Within DFT (PBEsol), tetragonal NbRu<sub>2</sub>Ti in P4/mmm, tetragonal is found to have a DOS within ~0.2 eV of E<sub>F</sub> of 0.798 states/eV per atom and an avg. Fermi velocity v<sub>F</sub> of 3.388 10⁵ m/s.
Within DFT (PBEsol), neutral hydrogen at an interstitial site in tetragonal Ba<sub>2</sub>Cu<sub>2</sub>LaO<sub>8</sub>Ta in P4/mmm, tetragonal (28-atom supercell, referenced to the pure elements) is found to have a formation energy E<sub>f</sub> of 2.8 eV.